Calculated properties

Q: What does optB88-vdW//rev-vdW-DF2 give for the reaction Al(N(CH3)2)(CH3)* → Al(CH3)* + N(CH3)2* on Mo(111) (remark: this method puts whole depositions too far uphill)?
A: The reaction energy relative to isolated adsorbed species, without coadsorbate interactions is 0.13 eV.

Task: estimate the HSE06 ΔSCF on r²SCAN geometries result for the Sb_In defect in ZB InP (charge 0, atom: P with 3 In at 2.57 Å and 1 Sb at 2.65 Å, 2.7 Å from the defect) (remark: such values missed their lab check, which had only other elements; one k-point can split like atoms by about 0.3 eV).
Answer: P 2p BE shift vs. pristine crystal -0.11 eV

Task: estimate the r²SCAN+rVV10 result for Al-doped tetragonal (P42/nmc) ZrO₂ with Al on 6.25% of cation sites and compensating vacancies on 1.56% of O sites (coherent with the (111) plane of the polar phase at +3% biaxial strain, in its own most stable orientation, one SQS supercell (Zr₃₀Al₂O₆₃)) (remark: the tetragonal cell is distorted, and is tetragonal only on average).
Answer: average QTAIM atomic charge of Al 2.59 e, average QTAIM atomic charge of Zr 2.69 e and average QTAIM atomic charge of O -1.36 e

Task: estimate the r²SCAN on r²SCAN+rVV10 geometries result for an N atom (bonded to 2 C) of intact adsorbed 1,2,4-triazole on Ru(0001) slab with H adatoms in threefold fcc sites at full monolayer coverage (coverage 0.99 × 10¹⁴ cm⁻²).
Answer: ground-state partial charge on N from Bader analysis -1.24 e

Task: estimate the RPBE ΔSCF on r²SCAN+rVV10 geometries result for a Cl atom (bonded to Al, and to Ti of the surface; one of 3 alike) of intact adsorbed AlCl3 on clean C54-TiSi₂(001) (coverage 0.64 × 10¹⁴ cm⁻²) (remark: its lab check passed, but had no case like this; the thin slab distorts; the surface is metastable, as it has a lower form; at best metastable, as a reacted form is lower; a bond of the surface opens).
Answer: binding energy Eb of the chlorine 2p3/2 level with respect to the Fermi energy after calibration to one experimental line 199.25 eV

Q: What does RPBE//r²SCAN+rVV10 give for the etch step (*Si)2SiBr2 + Br(g) → (*Si)SiBr3 + *Si• (Br• breaking the Si-Si back bond; once the site has reacted with 1 HBr) on Si(111) capped by a monolayer of H, one on each topmost Si (surface unit cell of 1.15 nm²) (remark: r2SCAN+rVV10 missed its lab check on barriers; its electronic state is in doubt; semilocal DFT tends to lower or remove radicals' barriers; the path was followed in a higher electronic state; the saddle covers only a later part of the step)?
A: The Ea from the initial state of the path is -0.01 eV and the largest cumulative energy rise between any state and a later one on the reaction pathway is 0.00 eV.

Task: estimate the r2SCAN result for an In atom (with a share of the trapped electrons; neighbours O at 2.23, 2.26, 2.33 and 2.43 Å; nearest metal Zn at 2.97 Å; 3.5 Å from the defect) at interstitial H (charge -1; as a hydroxyl; nearest metals Zn at 2.5 Å, Zn at 2.6 Å, In at 2.7 Å, Ga at 3.0 Å and Zn at 3.0 Å) in a-InGaZnO (In:Ga:Zn = 1:3:6) (remark: a learned potential made the glass; it may ionize in a larger cell; metals trap two of the electrons, and in HSE06 such forms are almost never as stable as charge +1; includes a lasting rearrangement of the glass).
Answer: number of s electrons gained within the atom's sphere on introducing the defect 0.26

Q: What does r²SCAN+rVV10 give for w-AlN:Sc with Sc at 8.33% of cation sites ((0001) film, -1% biaxial strain, one Al₄₄Sc₄N₄₈ SQS)?
A: The effective coordination number of Al is 4.0, the average bond length of Al is 1.885 Å, the effective coordination number of Sc is 4.0, the average bond length of Sc is 2.045 Å, the effective coordination number of N is 3.9 and the average bond length of N is 1.893 Å.

Task: estimate the HSE06 on r²SCAN geometries result for a metal with a share of the trapped electrons at interstitial H (charge -1; with two electrons trapped on metals) in a-InGaZnO (In:Ga:Zn = 1:1:4) (remark: such values missed their lab check, which had only other elements; a learned potential made the glass; some sites may ionize in a larger cell; some sites aren't minima in HSE06; some sites include a lasting rearrangement of the glass; most sites are probably less stable than at charge +1).
Answer: ¹¹⁵In C_Q magnitude (mean of 16 In sites) 323 MHz, minimum magnitude of the ¹¹⁵In quadrupolar coupling constant C_Q over 16 In sites 174 MHz, max abs(C_Q) for ¹¹⁵In over 16 sites where that atom is In 500 MHz, variability (1 SD) in the magnitude of the ¹¹⁵In QCC (C_Q) across 16 In-occupied sites 106 MHz, mean absolute nuclear quadrupole coupling constant C_Q of indium-115 across the 8 sites with 3 bonded oxygen neighbours 352 MHz and mean absolute nuclear quadrupole coupling constant C_Q of indium-115 across the 7 sites with 4 bonded oxygen neighbours 304 MHz

Task: estimate the HSE06 result for an adatom of K on free-standing monolayer phosphorene (remark: such sites, shapes and spins missed their lab check).
Answer: vertical distance of K above the outermost atomic plane, charge 0 2.57 Å, Bader charge of the K atom in charge state 0 0.87 e, total magnetic moment (spin only) in charge state -1 0.0 μB, shortest K–P bond length, charge state -1 3.17 Å, vertical distance of K above the outermost atomic plane, charge -1 2.53 Å and Bader charge of the K atom in charge state -1 0.84 e

Q: What does scalar-relativistic LDA give for the Sc–Ag pair (neutral atoms, isolated) (zero of energy at infinitely separated atoms, lowest electronic state obtained) (remark: not checked against measurements)?
A: The interaction energy ΔE_int at 0.25 Å is 10149.7 eV, the interaction energy ΔE_int at 0.3 Å is 6707.5 eV, the interaction energy ΔE_int at 0.35 Å is 4502.7 eV, the interaction energy ΔE_int at 0.4 Å is 3150.0 eV, the interaction energy ΔE_int at 0.45 Å is 2273.3 eV and the interaction energy ΔE_int at 0.5 Å is 1683.0 eV.

Task: estimate the rev-vdW-DF2 result for the reaction Al(CH3)2Cl2* → Al(CH3)2Cl* + Cl* on Al/Sc-terminated Al3Sc(111) (remark: this method missed its lab check).
Answer: ETS − EIS, with the adsorbed reactant as initial state 0.10 eV